## Zr(OH)3-NH2 + H3O⁺ acid hydrolysis reaction (aq, Zr–N cleavage, cluster model of oxidized Zr nitride surface), hydrolysis reaction, 3 additional explicit waters, etchant concentration 1 mol/L
ωB97M-V/SMD//B3LYP-D4 results
remark: this method missed its lab check; includes the metal's uptake of water; the metal may hold too few waters
relative free energy of the transition state with respect to the separated reactants, Zr-N scission and H transfer at 25 °C: -78.5 kJ/mol
product-complex free energy at 25 °C, referenced to the free reactants: -134.2 kJ/mol

## titanium(III) nitride in Fm-3m, isolated [110] nanowire with a diameter of 1.58 nm, made, longitudinal transport at 300 K, one 62-atom Ti31N31 unit per period
DFT-r2SCAN results
remark: not checked against measurements; magnetic here, unlike the bulk, perhaps spuriously
ballistic conductance G_b: 10.3 G₀
ballistic conductance per unit area: 0.405 ×10¹⁵ S/m²
ballistic conductance per area normalized to the bulk value: 0.322
σ/σ_bulk in the constant relaxation time approximation with τ = τ_bulk: 0.144
relative contribution of the majority spin channel to the total ballistic conductance: 44 %